| formula | space group | system | functional | lowest optical phonon at the zone centre (negative if imaginary) [cm⁻¹] |
|---|---|---|---|---|
| stannite Cu2HgGeS4 | I-42m | - | PET-OMat-S (machine-learned potential) | 45.84 |
| RuZr₂Si₂ | Immm | -0.5% uniaxial strain along [001] | PET-OMat-S (machine-learned potential) | 156.7 |